Q: What does HSE06 give for BaS2O (Aea2) (remark: doubtful: the cell and its end members may not have kept one structure)?
A: The excess enthalpy over a mechanical mixture of Aea2 BaO3 and Aea2 BaS3 is 90.18 meV/atom.